Simulation summary

Na$_2$ZnOF$_2$ [Cmc2$_1$] / DFT-HSE06 / calculated minimum vertical gap between the valence and conduction bands: 4.26 eV